DFT results

formula  case  theory  remark  electron potential energy in vacuum outside the positive polar surface minus that outside the negative one [eV]
free-standing (111) slab of polar orthorhombic (Pca21) ZrO2 with 8 cation layers  c as the polar axis, uptake of 4 H2O per surface plus transfer of 1 H⁺ from the positive to the negative surface, cell area 46 Å²  LDA on r2SCAN+rVV10 geometries  not checked against measurements; some molecules are loosely bound and turn easily; sensitive to the arrangement of H  0.92